| Compound | Space group | System | Functional | E$_{surf}$ [J/m2] |
|---|---|---|---|---|
| ordered In0.5GaAl0.5BiSb | Fmm2, #42 | (131) surface | DFT-r2SCAN | 0.50 |
| NaSbSeS(110) | Cc | - | r2SCAN+rVV10 | 0.28 |
| TlSb$_2$O$_6$(0001) | P$\bar{3}$1m | - | r2SCAN+rVV10 | 0.13 |
| MAX-phase Ti$_2$GaN(20$\bar{2}$1) | - | - | DFT-PBEsol | 2.03 |
| Ni$_2$Be$_6$Si (nickel beryllium silicide) | I4$_1$/amd | (001) slab, NM calculation | DFT-r2SCAN | 2.16 |
| VRu$_3$C (vanadium ruthenium carbide) | Pm$\bar{3}$m | (210) slab | DFT-r2SCAN | 2.10 |
| RbSbTeO$_6$(001) | Imma | - | DFT-r2SCAN | 1.16 |
| Ba$_2$SrC$_6$F$_5$(0001) | P6$_3$/mmc | - | DFT-r2SCAN | 0.44 |
| Ba$_2$PtTiO$_6$ (barium platinum titanium oxide) | Fm$\bar{3}$m | (210) slab | DFT-r2SCAN | 1.29 |
| ThOBr(001) | P4/nmm | - | r2SCAN+rVV10 | 0.20 |